{"compound": "Ga₄Al₂As₃Sb₃", "space_group": "P3m1, No. 156", "system": "(0001) biaxial strain, ε = -3%", "method": "r2SCAN", "(0001) out-of-plane strain [%]": 1.381}
{"compound": "Ba₂CuCl₆", "space_group": "I4/mmm, No. 139", "method": "PBEsol", "volume [A^3/atom]": 24.3}
{"compound": "VZrS₂Se₂", "space_group": "P3̄m1, No. 164", "system": "under 3 GPa", "method": "LDA (VWN)", "largest atomic spin magnetic moment [μ_B]": 0.725}
{"compound": "Zr₃RuZn₂", "space_group": "I4/mmm, No. 139", "system": "I4/mmm ordered phase, 56% dissimilar pairs", "method": "PBEsol", "electronic density of states near the Fermi level (within about 0.4 eV) [states/eV per atom]": 0.540, "relative energy E_rel (reference: P4/mmm ordering) [meV/atom]": 28.69}
{"compound": "ScAuSn", "space_group": "P6₃/mmc, No. 194", "method": "r2SCAN", "electronic density of states near the Fermi level (within about 0.2 eV) [states/eV per atom]": 0.371, "total-energy difference E − E_P6̄2m [meV/atom]": 52.11}
{"compound": "CsNaInBi", "space_group": "R3m, No. 160", "method": "HSE12", "volume [A^3/atom]": 42.3}
{"compound": "Ta12FeOs3", "space_group": "I4/mmm", "method": "PBEsol", "calculated band gap [eV]": 0.00}
{"compound": "C₁₀H₅ClS₃", "space_group": "P1̄, No. 2", "method": "HSE06+D3", "conduction-band effective mass [m0]": 3.53}
{"compound": "GaAlNSb", "space_group": "Cm, No. 8", "system": "Cm ordered phase, 50% dissimilar pairs", "method": "r2SCAN", "ΔEf [eV atom⁻¹]": -0.30}
{"compound": "InAl₅As₄P₂", "space_group": "P3m1, No. 156", "system": "under 6 GPa", "method": "r2SCAN", "volume [A^3/atom]": 21.4}
{"compound": "1T-ZrS2", "space_group": "P-3m1", "method": "LDA", "arithmetic mean of the Voigt and Reuss shear moduli [GPa]": 31.74, "Young's modulus E in the Hill approximation [GPa]": 77.31, "C11 [GPa]": 152.4, "C12 [GPa]": 30.00, "C13 [GPa]": 11.45}
{"compound": "Mg2HfZrRh2Ga2", "space_group": "Fmm2", "method": "r2SCAN", "ΔEf [eV atom⁻¹]": -0.56}